Simulation summary

## orthorhombic K$_{3}$B$_{2}$Ta$_{2}$NbO$_{12}$ (Amm2, orthorhombic)
MACE-MPA-0 (machine-learned potential) results
formation energy per atom: -2.75 eV per atom

## Bi2Sb2SeTe5 (Cm), (010) surface, 4.3 Å film
PBEsol results
average nearest-neighbor distance: 2.761 Å
slab thickness d between the centres of the outermost atoms: 4.061 Å
shortest interatomic distance d$_{min}$: 2.567 Å

## trigonal Li$_{2}$SnN$_{2}$ (P$\bar{3}$m1, trigonal), (11$\bar{2}$0) slab, 4.9-Å-thick slab
PBE+D3(BJ) results
ionization potential (IP): 4.25 eV

## monoclinic CdSnO$_{3}$ (cadmium metastannate) (C2/m, monoclinic), (001) slab, 14.1-Å-thick slab
HSE06@PBE results
ionization potential (IP): 8.19 eV